Simulation summary

Calculations on monoclinic AlScPdTe$_{5}$ (C2/m) (no spin) with r2SCAN+rVV10 yield a V/N of 28.9 Å³/atom.
Calculations on trigonal HfYbDy (P312) with r2SCAN meta-GGA yield a ρ of 9.52 g/cc and a DOS at the Fermi level of 1.09 per eV per atom.
With DFT (PBEsol), we obtain for La3Cr2N6 (I4/mmm) a ρ of 7.01 g/cc, a decomposition energy ΔE$_{d}$ (compound minus competing phases) of 47 meV atom⁻¹ and a DOS at the Fermi level of 0.40 per eV per atom.
With r2SCAN+U, we obtain for MnFeSc2O6 (Pmn21) (remark: the magnetic order is undecided) a largest local moment of 3.87 μB, a μ_0M_s of 0.04 T and an energy change from FM to the most stable non-FM ordering of -136 meV per magnetic atom.
Calculations on monoclinic IrTiO$_{4}$ (P2$_{1}$/c) with r2SCAN meta-GGA yield a ρ of 8.07 g/cc, a decomposition energy ΔE$_{d}$ (compound minus competing phases) of 13 meV atom⁻¹, a crystal binding energy relative to isolated atoms of 5.99 eV per atom and a DOS at the Fermi level of 0.25 per eV per atom.
Calculations on BaVO3 (I4/mcm) with r2SCAN+U yield a V/N of 12.4 Å³/atom.
With r2SCAN meta-GGA, we obtain for monoclinic V$_{2}$Sc$_{5}$MgLiN$_{8}$ (P2/m) a ρ of 4.38 g/cc, a decomposition energy ΔE$_{d}$ (compound minus competing phases) of 92 meV atom⁻¹ and a crystal binding energy relative to isolated atoms of 5.84 eV per atom.
Calculations on the (10$\bar{1}$) surface plane of triclinic BiSbCl$_{8}$ (P$\bar{1}$) with r2SCAN+rVV10 yield a γ$_{surf}$ of 0.15 J/m2.
Calculations on monoclinic TaAl$_{2}$ZnS$_{6}$ (Cm) with r2SCAN+rVV10 yield a ρ of 4.45 g/cc, a decomposition energy ΔE$_{d}$ (compound minus competing phases) of 25 meV atom⁻¹, a crystal binding energy relative to isolated atoms of 4.79 eV per atom and a DOS at the Fermi level of 0.09 per eV per atom.
With r2SCAN meta-GGA, we obtain for trigonal Ta$_{3}$Mn$_{4}$K$_{3}$O$_{17}$ (P3m1) a modulus of rigidity of 120 GPa and a Young's modulus E of 297 GPa.
Calculations on triclinic Mo$_{2}$Fe$_{4}$O$_{9}$ (P$\bar{1}$) with r2SCAN+U yield a B$_{0}$ of 207 GPa.
With r2SCAN meta-GGA, we obtain for Cu2IBr (P3m1) a net magnetization of 0.00 Bohr magnetons per atom.